crystal	method	overpotential for oxygen electroreduction [V]
−1.3% strained Rh(111) with a surface layer of Pd	RPBE with the computational hydrogen electrode	0.569
+1% strained Ir(111) with a surface layer of Au	RPBE with the computational hydrogen electrode	0.830